compound	symmetry	case	functional	result
zirconium palladium cobalt silicide (ZrPd2CoSi4)	Pm, no. 6	-	DFT-PBEsol	volume 14.5 Å³ per atom
Au7Al3 intermetallic	C2/m, no. 12	lattice parameters set to Pd7Al3 values	DFT-r2SCAN	mean distance to the nearest neighbour 2.546 Å; mean distance from the Au site to its first shell of neighbours 2.787 Å